Simulation summary

With MACE-MPA-0 (machine-learned potential), we obtain for monoclinic AlBeInSe2Te2 (C2, no. 5) a polycrystalline shear modulus in the Voigt-Reuss-Hill approximation of 21.40 GPa, a modulus of elasticity (Hill average) of 54.42 GPa, a max. Γ phonon freq. (computed cell) of 452.7 cm-1, an E_mix (ref. BeInAlSe4 and BeInAlTe4, both I-4) of 11.64 meV per atom, a Voigt-Reuss-Hill Poisson ratio ν_VRH of 0.272 and a longitudinal wave speed c_L in a polycrystal of 3.794 km s⁻¹.